DFT results

[PBE] (001)-oriented Ta₃Hf₂ surface [C2/m], 8.7 Å thin film: electronic DOS in a window of about ±0.2 eV centered on the Fermi energy = 1.190 states/eV per atom
[PBE] YB6 [Pm-3m]: electronic DOS in a window of about ±0.2 eV centered on the Fermi energy = 0.122 states/eV per atom
[r2SCAN] RuFe2Ni [P4/mmm]: electronic DOS in a window of about ±0.2 eV centered on the Fermi energy = 0.925 states/eV per atom, avg. Fermi velocity v_F = 2.524 10⁵ m/s, spin polarisation near the Fermi level = -46.72 %, largest local spin magnetic moment μ_spin = 3.245 μB
[LDA] (112̄0)-oriented CoPtO₂ delafossite surface, 8.4 Å thin film: electronic DOS in a window of about ±0.2 eV centered on the Fermi energy = 0.656 states/eV per atom, spin polarisation near the Fermi level = -25.21 %, largest local spin magnetic moment μ_spin = 1.460 μB
[PBE] HfZrTiN3 [Imm2], (010) surface, 8.9 Å film: electronic DOS in a window of about ±0.2 eV centered on the Fermi energy = 0.453 states/eV per atom
[PBE] (112̄0)-oriented WTiCP surface [R3m], 9.4 Å thin film: electronic DOS in a window of about ±0.2 eV centered on the Fermi energy = 0.628 states/eV per atom
[AM05] (100)-oriented Ni₂LuB₂C surface [I4/mmm], 5.1 Å thin film: electronic DOS in a window of about ±0.2 eV centered on the Fermi energy = 0.511 states/eV per atom
[LDA] FeCoNi2 [P4mm], (110) surface, 6.9 Å film: electronic DOS in a window of about ±0.2 eV centered on the Fermi energy = 1.260 states/eV per atom, spin polarisation near the Fermi level = -65.19 %, largest local spin magnetic moment μ_spin = 2.912 μB
[r2SCAN] TaSiC2 [R3m]: electronic DOS in a window of about ±0.2 eV centered on the Fermi energy = 0.362 states/eV per atom, avg. Fermi velocity v_F = 3.765 10⁵ m/s
[PBEsol] (101)-oriented Pb₂Rh surface [I4/mcm], 6.7 Å thin film: electronic DOS in a window of about ±0.2 eV centered on the Fermi energy = 0.597 states/eV per atom
[PBE] TaNbN2 [P-3m1], (10-10) surface, 10.0 Å film: electronic DOS in a window of about ±0.2 eV centered on the Fermi energy = 0.375 states/eV per atom
[r2SCAN] TiNiSi2 [Pmn21], (100) surface, 5.7 Å film: electronic DOS in a window of about ±0.2 eV centered on the Fermi energy = 0.690 states/eV per atom
[PBEsol] (100)-oriented RuWO₄ surface [Cmmm], 6.8 Å thin film: electronic DOS in a window of about ±0.2 eV centered on the Fermi energy = 0.618 states/eV per atom
[PBEsol] Nb₂TaC₃ [P3̄m1]: electronic DOS in a window of about ±0.2 eV centered on the Fermi energy = 0.318 states/eV per atom
[PBEsol] L10 FePt [P4/mmm], (101) surface, 8.7 Å film: electronic DOS in a window of about ±0.2 eV centered on the Fermi energy = 0.927 states/eV per atom, spin polarisation near the Fermi level = -54.75 %, largest local spin magnetic moment μ_spin = 3.001 μB
[WC] CaPd2As2 [I4/mmm]: electronic DOS in a window of about ±0.2 eV centered on the Fermi energy = 0.381 states/eV per atom